First-principles data

Formula  Space group  Case  expt.  Theory  Remark  Result
C5Nb4Ta  Immm, #71  -  -  r²SCAN  -  shear modulus μ 218 GPa; elastic modulus (E) 532 GPa
Ga4Sb2SeSi  I-42m, #121  -  -  r²SCAN's bands fitted to HSE06's (with spin-orbit coupling)  -  E_CBM − E_VBM of the bands used (HSE06+SOC) 0.70 eV
CaGaO(BO3)  Ccc2  -  -  HSE06  -  calculated direct band gap 5.93 eV; calculated band gap including spin-orbit coupling 5.86 eV
Ag2GeHgSe3Te  P1, #1  (0 1 1) face  -  r²SCAN+rVV10  perhaps lowered by a distortion  E_surf 0.40 J m-2
CdIn4P4Se  I-4, #82  -  -  r²SCAN+rVV10  -  shear modulus μ 28 GPa; elastic modulus (E) 73 GPa
CdCu2O4  I41/a, #88  -  -  AMSET without the carriers' screening of phonons (r²SCAN's bands fitted to HSE06's, with spin-orbit coupling)  -  relative contribution of polar optical phonons to electron scattering in the pure crystal at 300 K 98 %; AMSET n-type PF_best/PF_worst at 300 K and the optimal doping for the best axis 2.1; AMSET power factor at 300 K and optimal electron doping along the most favourable axis 10.4 μW/(cm K²); σ (AMSET, n_e = 10¹⁹ cm⁻³, T = 300 K) 26 S/cm; μ_n from AMSET at 300 K and 10¹⁹ electrons/cm³ 17 cm2/V·s
MgMn3NiO8  Pmn21, #31  temperature: 300  -  HSE06  -  4ph share of the total scattering rate of heat-carrying phonons at 300 K (HSE06 phonon BTE) 3.6 %; phonon MFP at 50% of cumulative κ_L at 300 K from the HSE06 Boltzmann transport equation 65.9 nm
MgSnAsP  I212121  -  -  r²SCAN  -  κ_L along a at 300 K (BTE, r2SCAN) 12.85 W m⁻¹ K⁻¹; r2SCAN lattice thermal conductivity κ_L in the b direction at 300 K from the phonon Boltzmann equation 13.41 W m⁻¹ K⁻¹; c-axis lattice thermal conductivity at 300 K from the Boltzmann transport equation with r2SCAN 13.89 W m⁻¹ K⁻¹; thermal-conductivity-weighted median phonon mean free path at 300 K from r2SCAN BTE calculations 218.3 nm; isotope-pure κ_ph at T = 300 K, averaged over directions (BTE, r2SCAN) 13.81 W m⁻¹ K⁻¹; 4-phonon to total scattering rate ratio for heat-carrying modes (phonon BTE, r2SCAN, 300 K) 8.3 %
GaLa3O6  Cmc21, #36  -  -  r²SCAN  -  κ_L along a at 300 K (BTE, r2SCAN) 2.97 W m⁻¹ K⁻¹; r2SCAN lattice thermal conductivity κ_L in the b direction at 300 K from the phonon Boltzmann equation 2.52 W m⁻¹ K⁻¹; c-axis lattice thermal conductivity at 300 K from the Boltzmann transport equation with r2SCAN 4.18 W m⁻¹ K⁻¹; thermal-conductivity-weighted median phonon mean free path at 300 K from r2SCAN BTE calculations 42.9 nm; isotope-pure κ_ph at T = 300 K, averaged over directions (BTE, r2SCAN) 3.23 W m⁻¹ K⁻¹; 4-phonon to total scattering rate ratio for heat-carrying modes (phonon BTE, r2SCAN, 300 K) 6.3 %
BiScS3  R3c  -  -  r²SCAN  -  ε_∞ 9.37
Ac4IIr2  R-3m, #166  -  -  r²SCAN+D4  -  density 9.32 g/cm^3; formation energy with respect to competing phases 11 meV per atom; DOS at the Fermi level 0.56 per eV per atom
MgCN2 (magnesium cyanamide)  R-3m, #166  (01-12) face  -  r²SCAN+rVV10  -  ionization energy 5.65 eV
INZn2  Pnma, #62  (0 1 1) face  -  r²SCAN  -  E_surf 0.45 J m-2
Au5CaSc4  P4/mmm, #123  (1 1 1) face  -  r²SCAN  -  E_vac − E_F 3.37 eV
C40 titanium disilicide  P6222, #180  -  -  r²SCAN  -  ξ_0 (clean limit, r2SCAN) 4937 nm; intrinsic London penetration depth calculated with r²SCAN 45 nm; electron–phonon coupling constant times mean square phonon energy in r2SCAN 394 meV²; ω_log 31.4 meV
C2Hf3N2Nb  R-3m, #166  -  -  phonons alone in r²SCAN, at 300 K  -  electronic mean free path ℓ at T = 300 K calculated with r²SCAN 4.8 nm
STe7Zn8  F-43m, #216  -  -  an independent-particle absorption spectrum (r²SCAN, shifted to HSE06's gap)  -  optical absorption edge taken at α = 1 μm⁻¹ 1.77 eV; long-wavelength birefringence in the independent-particle approximation 0.000; spread in the absorption edge across light polarizations 0.00 eV; long-wavelength refractive index (IPA) 2.68; ion-clamped dielectric constant within the independent-particle approximation (IPA) 7.18; theoretical maximum solar cell efficiency for a film 100 nm thick 8.5 %
KCuZnTe2  I-4m2  (001) surface  -  r²SCAN+rVV10  -  E_surf 0.34 J m-2
Li4Nb2Ni3O16Ti3  Cm, #8  -  -  r²SCAN+U  -  maximum on-site magnetic moment 1.67 μ_B; magnetic polarization J 0.00 T; energy of the lowest non-ferromagnetic order relative to the ferromagnetic state -3 meV per magnetic atom
CsSb2S4  P-1  -  -  r²SCAN+rVV10  -  heat of formation -0.65 eV atom⁻¹
CoIn8Y2  P4/mmm, #123  (1 0 0) face  -  r²SCAN  -  E_surf 0.89 J m-2
HfAu  P4/nmm  (001) surface  -  r²SCAN  -  E_surf 1.49 J m-2
ZnAl2Se4  I-4  -  bulk modulus = 43.7 GPa (defect chalcopyrite, second-order Birch-Murnaghan fit, high-pressure X-ray diffraction)  r²SCAN+rVV10  -  B_0 48 GPa
Ga2GeO7Sr2  P21, #4  -  -  r²SCAN  -  B_0 94 GPa
CuGaMg2Se4  I-42m, #121  -  -  r²SCAN  -  r2SCAN electronic dielectric constant 6.14
Ni2B (dinickel boride)  I4/mcm, #140  -  -  anisotropic Eliashberg theory in r²SCAN  -  anisotropic Migdal–Eliashberg critical temperature T_c (r²SCAN, SOC-corrected where applicable) 0.0 K
Ca4GeN4  P-1, #2  -  -  TASK  -  calculated band gap 3.08 eV
GaSi3Sr4  Pmm2, #25  -  -  r²SCAN  -  current spin polarisation (positive for majority spin) 0.00 %; lowest intraband plasma frequency over all polarization directions 0.35 eV; largest principal plasma frequency 2.78 eV; ρ_0λ 50.3 10⁻¹⁶ Ω m²; best-axis ρλ product 30.4 10⁻¹⁶ Ω m²; r.m.s. velocity on the Fermi surface 4.70 10⁵ m/s
calcite-type vanadium borate  R-3c, #167  -  -  HSE06  without scattering by spins  lattice contribution to the a-axis thermal conductivity at 300 K (HSE06 + BTE) 34.56 W m⁻¹ K⁻¹; lattice thermal conductivity κ_b at 300 K from HSE06 BTE calculations 34.56 W m⁻¹ K⁻¹; BTE-predicted c-direction phonon thermal conductivity κ_ph at 300 K in HSE06 32.17 W m⁻¹ K⁻¹; Tr(κ_L)/3 of the isotope-pure crystal at 300 K from the phonon Boltzmann equation with HSE06 34.08 W m⁻¹ K⁻¹; phonon thermal conductivity in the direction of highest conductivity at 300 K from HSE06 Boltzmann transport calculations 34.56 W m⁻¹ K⁻¹
GaMn2Pt5  Cmmm, #65  -  -  r²SCAN  -  volume 14.9 Å³/atom
ThCu2Si2  I4/mmm  -  -  r²SCAN  -  fraction of the positive contribution to thermal expansion canceled by modes with negative Grüneisen parameters at 300 K (r2SCAN) 0.00 %; mean linear thermal expansion coefficient at 300 K within the full quasi-harmonic approximation (r2SCAN) 11.6 ×10⁻⁶ K⁻¹; abs(mean α_L(300–1000 K) − 8 × 10⁻⁶/K) by r²SCAN 3.61 ×10⁻⁶ K⁻¹
In2STe2  Imm2, #44  -  -  HSE06  -  calculated direct band gap 1.82 eV